{"formula": "anti-Ruddlesden-Popper Sr₄Sb₂O(100) surface", "case": "9.9 Å thick layer", "xc": "MACE-MPA-0 (machine-learned potential)", "E_surf [J/m^2]": 0.62}
{"formula": "MoP₄ (molybdenum tetraphosphide)", "sg": "C2/c", "case": "(001) facet, 8.1 Å thick layer", "xc": "DFT (PBE)", "remark": "doubtful: it includes the strain energy of another functional's geometry", "E_surf [J/m^2]": 1.03}
{"formula": "HfS₂ (hafnium disulfide)", "sg": "I4̄2d", "case": "(110) facet, 7.8 Å thick layer", "xc": "DFT-LDA", "remark": "doubtful: it includes the strain energy of another functional's geometry", "E_surf [J/m^2]": -0.14}
{"formula": "dhcp gold(0001) surface", "case": "16.8 Å thick layer", "xc": "SCAN", "remark": "doubtful: it includes the strain energy of another functional's geometry", "E_surf [J/m^2]": 0.85, "lab value": "Au (Fm-3m): mean surface energy 1.41 J/m² (near melting point)"}